Computed values

DSH run on CuGaO₄Sn₂ [C2/m, No. 12], sulfur at the oxygen position (SO) (next to 1 Ga and 3 Sn), 1 in every 16 substituted finished: calculated maximum gap around the Fermi energy = 1.982 eV, calculated HOMO-LUMO energy gap ΔEHL = 1.982 eV
DFT (r2SCAN) run on K2NiF4-type C2S, palladium at the calcium position (PdCa), Pd doping level: 10% finished: calculated maximum gap around the Fermi energy = 3.194 eV, calculated HOMO-LUMO energy gap ΔEHL = 1.288 eV